DFT results

r²SCAN predicts that GaAlMg₂Y₂La₂ (space group No. 28) (SL with (m, n) = (2, 2)) has an E_form of -0.34 eV per atom. MACE-MPA-0 (machine-learned potential) predicts that GaAlCr₅Mo (space group No. 115) (SL with (m, n) = (2, 2)) has a compression modulus of 182 GPa. MACE-MPA-0 (machine-learned potential) gives Ni₂ZrHfSi₂Ge₂ (space group No. 25) (SL with (m, n) = (1, 1)) a Debye characteristic temperature from elastic data of 418.6 K. PBEsol predicts that CuAgSc₂ (space group No. 63) has an E_form of -0.28 eV per atom.